First-principles data

When the gas-phase ion-pair formation e⁻ + InMe2Cl → InMeCl⁺ + CH3⁻ + e⁻ is calculated with ωB97M-V//ωB97X-D3(BJ) (remark: not checked against measurements), the 0 K thermochemical threshold energy is 9.56 eV.
We ran r²SCAN-D4/SMD//B3LYP-D4 on oxidative attack by aqueous H$_{2}$O$_{2}$ on the Ge–H bond of the Ge model cluster Ge(GeH$_{3}$)$_{2}$F-H (stepwise oxidation mechanism, 3 additional explicit waters, etchant concentration 1 mol/L) (remark: this method missed its lab check) and found that its complexation free energy at 25 °C (reactant complex minus separated reactants) is 22.4 kJ mol⁻¹, its ΔG of the adduct intermediate with respect to the separate reactants at 25 °C is 54.1 kJ mol⁻¹, its ΔG(TS2) vs. separated reactants (H–O forming, Ge–H and O–O breaking, 25 °C) is 103.5 kJ mol⁻¹ and its Gibbs free energy change from the separated reactants to the product complex at 25 °C is -362.4 kJ mol⁻¹.
When initially bare m-HfO$_{2}$($\bar{1}$11) after substitution of 0.8 O/nm² by 2 Cl per O removed (A = 1.31 nm² per surface cell) is calculated with r²SCAN+rVV10 (remark: from a provisional projection), the ⟨ICOHP⟩ of intact Hf–O back bonds, before modification, surface Hf sites taking up 1 added Cl is -4.36 eV and the final-state average ICOHP of the unbroken back bonds to O of surface Hf atoms having 1 added Cl neighbours is -4.42 eV.
We ran DFT (LDA) on a parallel heterobilayer of SnSe$_{2}$ on GaSe with AbbA BcA stacking (anion positions in capital letters, lowest plane first, strained to remove the lattice mismatch) (remark: not checked against measurements) and found that its VBM relative to the vacuum level above is -5.867 eV and its conduction band edge with respect to the vacuum level above the slab is -5.374 eV.
When the etch step (*O)3SiF + HF(g) + HF(g) → (*O)2SiF2 + *OH + HF(g) (HF breaking the Si-O back bond, with a second HF as the proton's relay) on α-cristobalite SiO2(101) with 4.9 F per nm² (1.63 nm² cell) is calculated with transition-state theory on HSE06-D3(BJ)//r²SCAN+rVV10 (remark: r2SCAN+rVV10 missed its lab check on barriers), the decadic logarithm of the barrier-crossing rate constant in s⁻¹ from the adsorbed state at 25 °C is -5.0, the decadic logarithm of the barrier-crossing rate constant in s⁻¹ from the adsorbed state at 250 °C is 1.8 and the decadic logarithm of the barrier-crossing rate constant in s⁻¹ from the adsorbed state at 600 °C is 5.3.
We ran transition-state theory on HSE06-D3(BJ)//r²SCAN+rVV10 on the reaction O-H* + MoO2(acac)2 → O-MoO2(acac)* + Hacac (MoO2(acac)2 = bis(acetylacetonato)dioxomolybdenum) on amorphous Ta$_{2}$O$_{5}$ with 4.7 OH/nm² (cell footprint 1.27 nm², gas pressure set to 10 Pa) (remark: not checked against measurements; one patch of a glass that a learned potential made; the slab has a lower form) and found that its activation energy from the local Arrhenius slope for gaseous product desorption at 250 °C is 1.02 eV and its log10 of the desorption rate constant of the gaseous product in s⁻¹ at 250 °C is 8.7.
When TiCl4 adsorbed on θ-TaN(0001), with a full layer of NH in the places of the next N (coverage 1.12 per nm², intact) is calculated with r²SCAN+rVV10 (remark: an idealized termination), the shortest N-H···Cl hydrogen bond length, from surface H to acceptor Cl is 2.59 Å and the largest change in Ti-Cl bond length on adsorption is 0.066 Å.
When C on O's site next to F on O's site in HfZrO4 (space group Pc) (polar orthorhombic phase, Hf and Zr in alternate (001) planes, charge +1, on the O site with 2 Zr at 2.04 to 2.16 Å and 1 Hf at 2.13 Å and the O site with 2 Hf at 2.04 to 2.13 Å and 1 Zr at 2.17 Å) is calculated with DFT-r2SCAN, the Bader charge of one Zr atom 1.8 Å from the defect center is 2.51 e, the Bader charge of one O atom 1.9 Å from the defect center is -1.16 e, the Bader charge of one Zr atom 2.5 Å from the defect center is 2.54 e, the q$_{Bader}$(O) averaged over 2 atoms 2.6 Å from the defect center is -1.33 e, the Bader charge of one Hf atom 2.7 Å from the defect center is 2.66 e and the Bader charge of one Hf atom 2.9 Å from the defect center is 2.67 e.
We ran DFT-PBEsol on Al vacancy in Ru2Al3 (space group I4/mmm) (remark: the same calculation in r2SCAN missed its lab check on diffusion in compounds; uses lower magnetic states in which it wasn't relaxed) and found that its in-plane migration energy E$_{m}$ (⊥ c) is 0.82 eV and its activation enthalpy of diffusion perpendicular to c, ΔH$_{f}$ + ΔH$_{m}$, at stoichiometry and 300 °C is 3.05 eV.
When the reaction Rh(cod)(Cp)* → Rh(cyclo[CCHCHCHCH])(cod)* + H* on Rh(211) (cod: 1,5-cyclooctadiene) is calculated with harmonic transition-state theory on RPBE//rev-vdW-DF2 (remark: the reactant is unbound in this method, so this means little), the log10 of the forward rate coefficient in s⁻¹ at 200 °C is 9.6, the log10 of the forward rate coefficient in s⁻¹ at 300 °C is 10.3 and the log10 of the forward rate coefficient in s⁻¹ at 400 °C is 10.8.
When a Mo atom (in Cl2MoO; bonded to O and 2 Cl, and to 2 W of the surface) of the adsorbed product of the step MoO2Cl2 → MoOCl2* + O* on adsorbate-free W (110) facet (coverage 0.88 × 10¹⁴ cm⁻²) is calculated with r²SCAN ΔSCF on r²SCAN+rVV10 geometries (remark: not checked against measurements; the product may have lower forms; less sure for a transition metal in a compound), the ΔBE(Mo 3d5/2) vs. Mo bonded to 2 O and 2 Cl in MoO$_{2}$Cl$_{2}$(g) after adding Φ of the adsorbate-free surface is -6.70 eV, the initial-state contribution to the Mo 3d5/2 core-level shift relative to Mo bonded to 2 O and 2 Cl in gas-phase MoO$_{2}$Cl$_{2}$, after adding the work function of the adsorbate-free surface is -2.56 eV and the final-state (screening) part of the Mo 3d5/2 shift (relative to Mo bonded to 2 O and 2 Cl in gaseous MoO2Cl2, after adding the adsorbate-free surface's work function) is -4.14 eV.
When the removal of one surface atom as GaCl3(g) on OH/H$_{2}$O-terminated GaN(0001) (3:1, one ligand on every top Ga) after HCl adsorption at 5.7 nm⁻² (A = 1.05 nm² per surface cell) is calculated with r²SCAN+rVV10 (remark: not checked against measurements; a rebuilt layer, which a real surface needn't reach; an upper bound; the polar slab has an unscreened field; the starting surface has a lower form), the removal energy of the most easily removed site found, with surface species providing any ligands is 3.31 eV.
We ran rev-vdW-DF2 on the reaction Ti(NH2)CpCl2* + H* → Ti(NH2)CpCl* + HCl* on N/Ti-terminated TiN(100) (remark: this method missed its lab check; only an estimate, as no saddle converged; a reactant or product has no intact minimum) and found that its activation energy relative to the separately adsorbed reactants is 2.64 eV.
We ran ωB97M-V//ωB97X-D3(BJ) on the product complex of the gas-phase abstraction MoH2Cp2 + O → MoHCp2 + OH (multiplicity = 3) (remark: not checked against measurements) and found that its H(298 K) − ΣH(free reactants, 298 K) is -358.2 kJ mol⁻¹.
We ran r²SCAN-D4//ωB97X-D3(BJ) on the TeCl⁻ + SH channel of dissociative attachment to TeCl(SH) in the gas phase (remark: not checked against measurements) and found that its 0 K thermochemical threshold energy is -0.01 eV.
We ran DFT-PBEsol on the Ba$_{3}$Ti$_{2}$O$_{7}$ member of the Ruddlesden-Popper homologous series ((001) film at 0% biaxial strain, space group Fmm2, the ideal Ruddlesden-Popper cell's axes a ≤ b, single domain at 0 K and fixed strain) (remark: the same calculation in r2SCAN+rVV10 missed its lab check; functionals disagree on how polar it is; the cell is polar, so this may be a frozen ferroelectric's response) and found that its out-of-plane dielectric constant between fields of ±1 MV/cm is 28.7, its out-of-plane ΔP at 1 MV/cm is 2.45 μC/cm2 and its stored energy density U (E = 1 MV/cm, out of plane) is 1.23 J/cm³.
We ran RPBE//rev-vdW-DF2 on the reaction IrCl* + H* → Ir* + HCl* on Al/Ir-terminated IrAl(110) (remark: this method puts whole depositions too far uphill) and found that its reaction energy E$_{rxn}$, non-interacting separate adsorbates is 1.82 eV.
When an osmium dopant on a silicon site (Os$_{Si}$) in β-trisilicon tetranitride (space group P6$_{3}$/m) (overall spin moment 2 μB when the defect charge is +2, 1 μB when it is +1) is calculated with DFT-r2SCAN (remark: the spin is unsure; one charge would lose its carrier to a band; from an extrapolated curve; such barriers missed their lab check, and real ones can be far lower), the Marcus hole-capture barrier, q = +1 is 0.22 eV.
When H interstitial in 4:1:1 (In:Ga:Zn) amorphous In-Ga-Zn oxide (O–(3 In, 1 Zn) sites, mean value) is calculated with DFT-r2SCAN (remark: a learned potential made the glass; not checked against measurements), the ΔE$_{site}$ relative to the average oxygen site (charge +1) is 0.08 eV.
When an In atom (bonded to 5 O; 3.66 Å from the defect) at an O vacancy holding one H (charge +1; as H on metal; the missing O was bonded to 1 In, 2 Ga and 1 Zn; nearest metals Ga at 1.8 Å, In at 2.0 Å, Ga at 2.5 Å, Zn at 2.6 Å and Ga at 3.7 Å) in a-InGaZnO (In:Ga:Zn = 1:2:1) is calculated with HSE06 on r²SCAN geometries (remark: such values missed their lab check, which had only other elements; a learned potential made the glass), the QCC C_Q for In-115 is -325 MHz.
We ran DFT-HSE06 on a Si dangling bond (backed by two Si and one Ge) with N in place of the Si near the interface of HfO2/SiO2 on Si0.75Ge0.25(001) strained to Si (0.5 Å deep in Si$_{0.75}$Ge$_{0.25}$, from interface 1 at its top (001) face bordering SiO$_{2}$) (remark: one site in one model; shallow levels aren't counted) and found that its q (E$_{VBM}$ ≤ E$_{F}$ ≤ E$_{CBM}$, Si$_{0.75}$Ge$_{0.25}$) is 0.00 e.
We ran r²SCAN ΔSCF on r²SCAN+rVV10 geometries on a surface Al atom (bonded to 4 O, and to O of the adsorbate; 1.7 Å below the adsorbate-free surface's top heavy atom) beside intact adsorbed AlMe2(OiPr) on amorphous Al$_{2}$O$_{3}$ with 7.2 OH groups/nm² (coverage 0.90 × 10¹⁴ cm⁻²) (remark: its lab check passed, but had no case like this; one small patch, and a learned potential made the glass; the surface is metastable, as it has a lower form; its calibration, in a metal, may not carry over; a bond of the surface opens) and found that its Al 2p3/2 XPS peak position on a binding-energy scale zeroed at the adsorbate-free surface's vacuum level and calibrated with one measured line is 79.78 eV.
We ran DFT-PBEsol on LuCd$_{2}$ (space group P6/mmm) (remark: the lattice has imaginary phonons at 295 K in one or more functionals) and found that its unit-cell parameter a is 4.844 Å and its unit-cell parameter c is 3.293 Å.
We ran PBEsol on HSE06 geometries on a boron self-interstitial (B$_{i}$) in c-boron nitride (charge +2, spin 1/2, about C3v symmetry, nucleus: B with 4 N at 1.53 to 1.60 Å, 2.33 Å from the atom with the most spin, mean of 3 alike) (remark: this charge is never the stable one) and found that its isotropic ¹¹B hyperfine coupling constant is 20.7 MHz, its ¹¹B anisotropic hyperfine constant b (A∥ = a + 2b) is 2.49 MHz, its ¹¹B quadrupolar coupling constant C$_{Q}$ is 0.96 MHz and its spin density integrated over the atom's Voronoi cell is 0.024 electrons.